Computed values

When Ag₂S₄SnZn (space group I-4) is calculated with r²SCAN, the mean atomic volume is 23 Å^3/atom.
When KRbS₅ (space group Cm) is calculated with LDA, the mean atomic volume is 26 Å^3/atom.
When InN₈Sc₆Y (space group Cmmm) is calculated with GGA-PBEsol, the mean atomic volume is 12 Å^3/atom.
When AgCaH₆Rh (space group F-43m) (under uniaxial strain of +1.5% in the [001] direction) is calculated with GGA-PBEsol, the mean atomic volume is 9 Å^3/atom.